Computed values

With r²SCAN+rVV10, we obtain for Y3HgTe2 in Immm a density of 6.96 g cm⁻³, a decomposition energy (negative if stable) of 9 meV/atom, a cohesion energy of 4.38 eV atom⁻¹ and an electronic density of states at the Fermi level N(EF) of 0.38 per eV per atom.
With r²SCAN+rVV10, we obtain for Ca3AlAs3 in Pnma a density of 3.63 g cm⁻³, a decomposition energy (negative if stable) of -28 meV/atom and a cohesion energy of 4.07 eV atom⁻¹.
Experimentally, Mg2InSbO6 (rhombohedral Mg3TeO6 type, R-3) has a density of 5.43 g/cm³ (X-ray density). Calculations on Mg2InSbO6 in R3 with r2SCAN yield a density of 5.65 g cm⁻³, a decomposition energy (negative if stable) of -3 meV/atom and a cohesion energy of 4.79 eV atom⁻¹.
Calculations on Sc4GaN3 in P63/mmc with r2SCAN yield a density of 4.47 g cm⁻³, a decomposition energy (negative if stable) of 23 meV/atom, a cohesion energy of 5.95 eV atom⁻¹ and an electronic density of states at the Fermi level N(EF) of 0.23 per eV per atom.
Experimentally, Cr2O3 (R-3c) has a density of 5.22 g/cm³ (hexagonal, 298 K) and a cohesive energy of 5.54 eV per atom (heats of formation). Calculations on Cr2O3 in R-3c with r2SCAN yield a density of 5.24 g cm⁻³, a decomposition energy (negative if stable) of -154 meV/atom and a cohesion energy of 5.53 eV atom⁻¹.
Calculations on monoclinic Nb6C5 with r2SCAN yield a density of 7.62 g cm⁻³, a decomposition energy (negative if stable) of -66 meV/atom, a cohesion energy of 7.66 eV atom⁻¹ and an electronic density of states at the Fermi level N(EF) of 0.36 per eV per atom.
Calculations on Ni2PdSi in Cmcm with r2SCAN yield a density of 8.67 g cm⁻³, a decomposition energy (negative if stable) of 44 meV/atom, a cohesion energy of 4.97 eV atom⁻¹ and an electronic density of states at the Fermi level N(EF) of 0.51 per eV per atom.
With MS2, we obtain for SrMgAg2 in P63/mmc a density of 5.30 g cm⁻³ and an electronic density of states at the Fermi level N(EF) of 0.47 per eV per atom.
With r2SCAN, we obtain for double perovskite Gd2ZnTiO6 a density of 7.47 g cm⁻³, a decomposition energy (negative if stable) of 18 meV/atom and a cohesion energy of 6.37 eV atom⁻¹.
With r2SCAN, we obtain for L21 Co2TaGa a density of 11.85 g cm⁻³, a decomposition energy (negative if stable) of -111 meV/atom, a cohesion energy of 5.43 eV atom⁻¹ and an electronic density of states at the Fermi level N(EF) of 0.18 per eV per atom.
Calculations on NiVTe2 in P-3m1 with r2SCAN yield a density of 7.13 g cm⁻³, a decomposition energy (negative if stable) of 115 meV/atom, a cohesion energy of 3.78 eV atom⁻¹ and an electronic density of states at the Fermi level N(EF) of 0.50 per eV per atom.
With r2SCAN, we obtain for Y4HfN5 in C2/m a density of 7.23 g cm⁻³, a decomposition energy (negative if stable) of 3 meV/atom, a cohesion energy of 6.66 eV atom⁻¹ and an electronic density of states at the Fermi level N(EF) of 0.13 per eV per atom.